[PBE0-D3(BJ)//ωB97X-D3(BJ)] gaseous TeI, name: tellurium monoiodide (remark: not checked against measurements; probably a little low, as the bonds to iodine come out too short): EA_v = 2.17 eV, anion vertical detachment energy = 2.29 eV
[B2GP-PLYP-D3(BJ)//ωB97X-D3(BJ)] gaseous NiF3, name: nickel trifluoride (remark: not checked against measurements; an electronic state is unsure): EA_v = 4.60 eV, adiabatic electron affinity = 5.07 eV